Simulation summary

crystal, case, method, remark, result
reaction Ru(acac)2(CO)* → Ru(acac)(CO)* + acac* on Ru(10-15), acac: acetylacetonate, RPBE//rev-vdW-DF2, "the barrier may be too low, as DFT didn't follow the whole path", activation energy from the adsorbed reactant 0.20 eV
cubic BN, "Cr_B defect, charge 0, spin 3/2, about C2v symmetry, nucleus: Cr with 4 N at 1.81 to 1.82 Å, part of the defect and with the most spin", PBEsol on HSE06 geometries, -, local spin population from Voronoi analysis 2.479 electrons
the reaction AlCl* → Al* + Cl* on Al/Rh-terminated RhAl(110) precovered with 4.9 AlCl per nm², 1.01 nm² cell, harmonic transition-state theory on optB88-vdW//rev-vdW-DF2, "the same calculation in rev-vdW-DF2 missed its lab check on clean surfaces' barriers; an adsorbed state may be short-lived; the barrier may be too high, as the path starts above the reactants' lowest state", "common logarithm of the rate constant of the back reaction in s⁻¹ per site, at 300 °C and unit coverages 8.3"
the gas-phase ligand exchange Rh(acac)(cod) + BCl3 → Rh(cod)Cl + BCl2OC(CH3)(CHC(CH3)(O)), "acac: acetylacetonate, cod: 1,5-cyclooctadiene", transition-state theory with Eckart tunneling on r2SCAN-D4//ωB97X-D3(BJ), "not checked against measurements; overstated, as the saddle lies below the reactants", log₁₀ of the rate coefficient in cm³ molecule⁻¹ s⁻¹ at 100 °C in the high-pressure limit -14.8; log₁₀ of the rate coefficient in cm³ molecule⁻¹ s⁻¹ at 200 °C in the high-pressure limit -14.9; log₁₀ of the rate coefficient in cm³ molecule⁻¹ s⁻¹ at 300 °C in the high-pressure limit -15.0; log₁₀ of the rate coefficient in cm³ molecule⁻¹ s⁻¹ at 400 °C in the high-pressure limit -15.0